the polar Pca2₁ phase of HfO2 with 3.12 cat.% Be and compensating vacancies on 1.56% of O sites (one Hf31BeO63 quasi-random supercell as a single-domain (111) film, equibiaxial strain of 0%, Voigt axes set with 1 on the long axis and 3 on the polarization vector counted from the fluorite structure) was studied in r²SCAN+rVV10 (remark: not checked against measurements), where its elastic modulus C11 equals 378 GPa, its elastic modulus C22 equals 390 GPa, its elastic modulus C33 equals 375 GPa, its elastic modulus C23 equals 124 GPa, its elastic modulus C13 equals 113 GPa and its elastic modulus C12 equals 148 GPa.
wurtzite-type AlN containing Zr at 6.25% of cation sites and charge-balancing cation vacancies at 2.08% of cation sites ((0001) growth plane, 0% biaxial strain, one quasi-random Al44Zr3N48 simulation cell, free of domain walls) was studied in LDA (remark: not checked against measurements), where its elastic modulus C11 equals 358 GPa, its elastic modulus C12 equals 147 GPa, its elastic modulus C13 equals 117 GPa, its elastic modulus C33 equals 305 GPa and its elastic modulus C44 equals 108 GPa.
polar o-ZrO2 co-doped on the cation sublattice with Y (6.25%) and Nb (6.25%) (at zero stress, single quasirandom Zr28Y2Nb2O64 supercell without domain walls, tensor axes: 1 long axis, 3 along P (P = 0 in fluorite)) was studied in HSE06 (remark: not checked against measurements), where its elastic modulus C11 equals 325 GPa, its elastic modulus C22 equals 391 GPa, its elastic modulus C33 equals 385 GPa, its elastic modulus C23 equals 126 GPa, its elastic modulus C13 equals 93 GPa and its elastic modulus C12 equals 123 GPa.
Within LDA, the polar Pca2₁ phase of Hf0.5Zr0.5O2 with 6.25 cat.% Gd and compensating vacancies on 1.56% of O sites (one Hf15Zr15Gd2O63 quasi-random supercell as a single-domain (111) film, equibiaxial strain of 0%, Voigt axes set with 1 on the long axis and 3 on the polarization vector counted from the fluorite structure) (remark: not checked against measurements) is found to have an elastic modulus C11 of 392 GPa, an elastic modulus C22 of 387 GPa, an elastic modulus C33 of 376 GPa, an elastic modulus C23 of 132 GPa, an elastic modulus C13 of 131 GPa and an elastic modulus C12 of 164 GPa.
Within r²SCAN+rVV10, wurtzite GaN with 8.33% Lu on the cation sublattice ((0001) growth plane, -2% biaxial strain, one quasi-random Ga44Lu4N48 simulation cell, free of domain walls) (remark: not checked against measurements) is found to have an elastic modulus C11 of 358 GPa, an elastic modulus C12 of 162 GPa, an elastic modulus C13 of 119 GPa, an elastic modulus C33 of 385 GPa and an elastic modulus C44 of 82 GPa.
Within PBEsol, wurtzite Al0.67Sc0.33N with 4.17% B on the cation sublattice (single-domain, fully relaxed Al30Sc16B2N48 supercell, one special quasi-random structure) (remark: not checked against measurements) is found to have an elastic modulus C11 of 284 GPa, an elastic modulus C12 of 146 GPa, an elastic modulus C13 of 132 GPa, an elastic modulus C33 of 183 GPa and an elastic modulus C44 of 99 GPa.
wurtzite Al0.75Sc0.25N co-doped with Mg on 4.17% of cation sites and O on 4.17% of anion sites (single-domain, fully relaxed Al34Sc12Mg2N46O2 supercell, one special quasi-random structure) was studied in r2SCAN (remark: not checked against measurements), where its elastic modulus C11 equals 320 GPa, its elastic modulus C12 equals 143 GPa, its elastic modulus C13 equals 126 GPa, its elastic modulus C33 equals 238 GPa and its elastic modulus C44 equals 103 GPa.
Within PBEsol, wurtzite-type GaN containing Hf at 18.8% of cation sites and charge-balancing cation vacancies at 6.25% of cation sites (single-domain, fully relaxed Ga36Hf9N48 supercell, one special quasi-random structure) (remark: not checked against measurements) is found to have an elastic modulus C11 of 266 GPa, an elastic modulus C12 of 120 GPa, an elastic modulus C13 of 102 GPa, an elastic modulus C33 of 204 GPa and an elastic modulus C44 of 70 GPa.
Within PBEsol, wurtzite AlN with 8.33% Y on the cation sublattice ((0001) growth plane, +1% biaxial strain, one quasi-random Al44Y4N48 simulation cell, free of domain walls) (remark: not checked against measurements) is found to have an elastic modulus C11 of 321 GPa, an elastic modulus C12 of 126 GPa, an elastic modulus C13 of 112 GPa, an elastic modulus C33 of 278 GPa and an elastic modulus C44 of 105 GPa.
the polar Pca2₁ phase of ZrO2 with 3.12 cat.% Zn and compensating vacancies on 1.56% of O sites (one Zr31ZnO63 quasi-random supercell as a single-domain (001) film, equibiaxial strain of 0%, Voigt axes set with 1 on the long axis and 3 on the polarization vector counted from the fluorite structure) was studied in r²SCAN+rVV10 (remark: not checked against measurements), where its elastic modulus C11 equals 351 GPa, its elastic modulus C22 equals 370 GPa, its elastic modulus C33 equals 370 GPa, its elastic modulus C23 equals 124 GPa, its elastic modulus C13 equals 107 GPa and its elastic modulus C12 equals 136 GPa.
Within PBEsol, the polar Pca2₁ phase of Hf0.5Zr0.5O2 with 6.25 cat.% Al and compensating vacancies on 1.56% of O sites (one Hf15Zr15Al2O63 quasi-random supercell as a single-domain (111) film, equibiaxial strain of +1%, Voigt axes set with 1 on the long axis and 3 on the polarization vector counted from the fluorite structure) (remark: not checked against measurements) is found to have an elastic modulus C11 of 294 GPa, an elastic modulus C22 of 361 GPa, an elastic modulus C33 of 374 GPa, an elastic modulus C23 of 123 GPa, an elastic modulus C13 of 90 GPa and an elastic modulus C12 of 112 GPa.
the polar Pca2₁ phase of HfO2 with 3.12 cat.% Ba and compensating vacancies on 1.56% of O sites (one Hf31BaO63 quasi-random supercell as a single-domain (001) film, equibiaxial strain of +3%, Voigt axes set with 1 on the long axis and 3 on the polarization vector counted from the fluorite structure) was studied in LDA (remark: not checked against measurements), where its elastic modulus C11 equals 209 GPa, its elastic modulus C22 equals 334 GPa, its elastic modulus C33 equals 326 GPa, its elastic modulus C23 equals 97 GPa, its elastic modulus C13 equals 61 GPa and its elastic modulus C12 equals 47 GPa.
Within r2SCAN, Li-Si co-doped wurtzite AlN with 12.5% Li and 25% Si on the cation sites (single-domain, fully relaxed Al30Si12Li6N48 supercell, one special quasi-random structure) (remark: not checked against measurements) is found to have an elastic modulus C11 of 368 GPa, an elastic modulus C12 of 118 GPa, an elastic modulus C13 of 95 GPa, an elastic modulus C33 of 354 GPa and an elastic modulus C44 of 115 GPa.
Within LDA, gadolinium- and scandium-doped Pca2_1 HfO2 with the two dopants on 3.12% and 3.12% of the cation sites respectively and 1.56% of the O sites vacant for charge compensation (at zero stress, single quasirandom Hf30GdScO63 supercell without domain walls, tensor axes: 1 long axis, 3 along P (P = 0 in fluorite)) (remark: not checked against measurements) is found to have an elastic modulus C11 of 409 GPa, an elastic modulus C22 of 402 GPa, an elastic modulus C33 of 395 GPa, an elastic modulus C23 of 139 GPa, an elastic modulus C13 of 135 GPa and an elastic modulus C12 of 168 GPa.
Mg-Si co-doped wurtzite AlN with 12.5% Mg and 12.5% Si on the cation sites (single-domain, fully relaxed Al36Mg6Si6N48 supercell, one special quasi-random structure) was studied in r²SCAN+rVV10 (remark: not checked against measurements), where its elastic modulus C11 equals 381 GPa, its elastic modulus C12 equals 135 GPa, its elastic modulus C13 equals 106 GPa, its elastic modulus C33 equals 353 GPa and its elastic modulus C44 equals 115 GPa.
Within r²SCAN+rVV10, the polar Pca2₁ phase of Hf0.5Zr0.5O2 with 12.5 cat.% La and compensating vacancies on 3.12% of O sites (at zero stress, single quasirandom Hf14Zr14La4O62 supercell without domain walls, tensor axes: 1 long axis, 3 along P (P = 0 in fluorite)) (remark: not checked against measurements) is found to have an elastic modulus C11 of 303 GPa, an elastic modulus C22 of 347 GPa, an elastic modulus C33 of 356 GPa, an elastic modulus C23 of 138 GPa, an elastic modulus C13 of 132 GPa and an elastic modulus C12 of 121 GPa.